Computed values

Compound & Symmetry & System & measured & Method & Remark & Result \\
\hline
AuHfZr4 & P4/mmm, no. 123 & - & - & PBEsol & - & lowest q = 0 optical phonon frequency ν_opt (minus sign if imaginary) 53.09 cm⁻¹ \\
AuBr3Fr4 & Cmmm, no. 65 & - & - & PET-MAD-S 1.6 (machine-learned potential) & - & lowest q = 0 optical phonon frequency ν_opt (minus sign if imaginary) 10.24 cm⁻¹ \\
HgTe5Zn4 & P3m1, no. 156 & - & - & PBEsol & - & lowest q = 0 optical phonon frequency ν_opt (minus sign if imaginary) 14.22 cm⁻¹ \\
Ba4Pd4SeTe3 & Imm2, no. 44 & +2% (010) biaxial strain & - & PET-OMat-S (machine-learned potential) & - & lowest q = 0 optical phonon frequency ν_opt (minus sign if imaginary) 36.38 cm⁻¹ \\
AgCdTa & P4/nmm, no. 129 & - & - & PBEsol & - & lowest q = 0 optical phonon frequency ν_opt (minus sign if imaginary) 42.42 cm⁻¹ \\
CN4Si2 & Aea2, no. 41 & uniaxial strain ε = +1.2% along [100] & - & HSE06 & - & lowest q = 0 optical phonon frequency ν_opt (minus sign if imaginary) 105.6 cm⁻¹ \\
CuGe2MnY & I-4m2, no. 119 & - & - & HSE06 & - & lowest q = 0 optical phonon frequency ν_opt (minus sign if imaginary) 91.68 cm⁻¹ \\
LaSc2Zn & P4/mmm, no. 123 & - & - & SevenNet-l3i5 (machine-learned potential) & - & lowest q = 0 optical phonon frequency ν_opt (minus sign if imaginary) 61.79 cm⁻¹ \\
Ca4AsSbO & I4mm & +0.8% biaxial strain in the (100) plane & - & MACE-MPA-0 (machine-learned potential) & - & lowest q = 0 optical phonon frequency ν_opt (minus sign if imaginary) 75.83 cm⁻¹ \\
Ba3SrTa2O9 & P-3m1 & - & - & PBEsol & - & lowest q = 0 optical phonon frequency ν_opt (minus sign if imaginary) -110.5 cm⁻¹; mean electronic dielectric constant ε_∞ 4.445; static refractive index n(0) averaged over directions 2.108; linear birefringence (e-ray index minus o-ray index) -0.076 \\
Pt2S2Se4Ti & Cm, no. 8 & at the lattice parameters of ZrPt2S2Se4 & - & rVV10 & - & lowest q = 0 optical phonon frequency ν_opt (minus sign if imaginary) -28.11 cm⁻¹ \\
2H-TaS2 & P63/mmc & +3% uniaxial strain along [1-100] & - & rVV10 & - & lowest q = 0 optical phonon frequency ν_opt (minus sign if imaginary) 24.40 cm⁻¹ \\
Cd3Hg2SSe4 & R3m, no. 160 & - & - & PET-OMAD-S (machine-learned potential) & - & lowest q = 0 optical phonon frequency ν_opt (minus sign if imaginary) 18.74 cm⁻¹ \\
CaF4Zn & I41/a, no. 88 & - & refractive index = 1.455 (at 589 nm, least principal value) & PBEsol & - & lowest q = 0 optical phonon frequency ν_opt (minus sign if imaginary) 77.65 cm⁻¹; mean electronic dielectric constant ε_∞ 2.420; static refractive index n(0) averaged over directions 1.556; linear birefringence (e-ray index minus o-ray index) -0.010 \\
Ag4STe3Zr & Cm, no. 8 & - & - & r2SCAN & - & lowest q = 0 optical phonon frequency ν_opt (minus sign if imaginary) 33.05 cm⁻¹ \\
AlPPb & P3m1, no. 156 & - & - & PET-MAD-S 1.6 (machine-learned potential) & - & lowest q = 0 optical phonon frequency ν_opt (minus sign if imaginary) 31.91 cm⁻¹ \\
Al2As3In3P2 & R3m, no. 160 & - & - & LDA & - & lowest q = 0 optical phonon frequency ν_opt (minus sign if imaginary) 35.56 cm⁻¹ \\
BiCu4Pd & F-43m, no. 216 & at the lattice parameters of PdCu4Sb & - & HSE06 & - & lowest q = 0 optical phonon frequency ν_opt (minus sign if imaginary) 66.16 cm⁻¹ \\
Na3AuSe2 & R-3c & - & - & PBEsol & - & lowest q = 0 optical phonon frequency ν_opt (minus sign if imaginary) 49.43 cm⁻¹; mean electronic dielectric constant ε_∞ 4.954; static refractive index n(0) averaged over directions 2.226; linear birefringence (e-ray index minus o-ray index) 0.553 \\
W3Mo3Al2 & Pmm2 & - & - & PBEsol & - & lowest q = 0 optical phonon frequency ν_opt (minus sign if imaginary) 126.8 cm⁻¹; electron-phonon coupling constant λ 0.362; average distance an electron travels between collisions at room temperature 6.650 nm \\
C2CrMoTaV & P4mm, no. 99 & - & - & HSEsol & - & lowest q = 0 optical phonon frequency ν_opt (minus sign if imaginary) 154.7 cm⁻¹ \\
Ba2CuIr & R3m, no. 160 & +1.5% biaxial strain parallel to (0001), zero out-of-plane strain & - & PBEsol & - & lowest q = 0 optical phonon frequency ν_opt (minus sign if imaginary) 57.19 cm⁻¹ \\
Ti3Ru & Cmcm & - & - & HSE06 & - & lowest q = 0 optical phonon frequency ν_opt (minus sign if imaginary) 139.3 cm⁻¹ \\
Co3InMg2 & Cmmm, no. 65 & at the lattice parameters of Mg2Rh3In & - & HSE06 & doubtful: the run may have ended in a false, metastable or unconverged electronic or spin state & lowest q = 0 optical phonon frequency ν_opt (minus sign if imaginary) -149.8 cm⁻¹ \\